DFT results

formula	space group	theory	result
defect chalcopyrite CdGa2Te4	I-4	the study of doping limits (r2SCAN+rVV10, against HSE06's band edges)	n-type doping limit below the conduction band minimum 0.63 eV; E<sub>F</sub> − E<sub>V</sub> at the p-type doping limit 0.32 eV; doping limit (lesser of n-type and p-type) 0.32 eV
triclinic Sc<sub>2</sub>Se<sub>5</sub>O<sub>13</sub>	No. 2	the study of doping limits (r2SCAN+rVV10, against HSE06's band edges)	n-type doping limit below the conduction band minimum 1.83 eV; E<sub>F</sub> − E<sub>V</sub> at the p-type doping limit 1.29 eV
monoclinic Be<sub>2</sub>Si<sub>2</sub>As<sub>3</sub>P	No. 5	the study of doping limits (r2SCAN, against HSE06's band edges)	n-type doping limit below the conduction band minimum 0.02 eV; E<sub>F</sub> − E<sub>V</sub> at the p-type doping limit -0.27 eV
tetragonal indium monosulfide	No. 139	the study of doping limits (r2SCAN, against HSE06's band edges)	n-type doping limit below the conduction band minimum -0.28 eV; E<sub>F</sub> − E<sub>V</sub> at the p-type doping limit 0.17 eV
orthorhombic Sb<sub>2</sub>SiO<sub>5</sub>	No. 36	the study of doping limits (r2SCAN, against HSE06's band edges)	n-type doping limit below the conduction band minimum 1.54 eV
chalcopyrite CuBS<sub>2</sub>	-	the study of doping limits (r2SCAN, against HSE06's band edges)	n-type doping limit below the conduction band minimum 1.49 eV; E<sub>F</sub> − E<sub>V</sub> at the p-type doping limit -0.72 eV
monoclinic Cu<sub>2</sub>HgGeSeS<sub>3</sub>	No. 8	the study of doping limits (r2SCAN, against HSE06's band edges)	n-type doping limit below the conduction band minimum 0.137 eV; E<sub>F</sub> − E<sub>V</sub> at the p-type doping limit 0.18 eV
trigonal MgSb<sub>4</sub>Se<sub>7</sub>	No. 164	the study of doping limits (r2SCAN+rVV10, against HSE06's band edges)	n-type doping limit below the conduction band minimum 0.35 eV
monoclinic RbCu<sub>3</sub>S<sub>2</sub>	No. 12	the study of doping limits (r2SCAN+rVV10, against HSE06's band edges)	n-type doping limit below the conduction band minimum 0.88 eV; E<sub>F</sub> − E<sub>V</sub> at the p-type doping limit -0.77 eV
tetragonal tantalum borate	No. 141	the study of doping limits (r2SCAN, against HSE06's band edges)	n-type doping limit below the conduction band minimum -0.03 eV; E<sub>F</sub> − E<sub>V</sub> at the p-type doping limit 0.94 eV
monoclinic Ag<sub>2</sub>HfTe<sub>3</sub>	No. 12	the study of doping limits (r2SCAN+rVV10, against HSE06's band edges)	n-type doping limit below the conduction band minimum 0.53 eV; E<sub>F</sub> − E<sub>V</sub> at the p-type doping limit 0.03 eV; doping limit (lesser of n-type and p-type) 0.03 eV
Ag2ZrTe3	C2/m	the study of doping limits (r2SCAN+rVV10, against HSE06's band edges)	n-type doping limit below the conduction band minimum 0.29 eV; E<sub>F</sub> − E<sub>V</sub> at the p-type doping limit 0.14 eV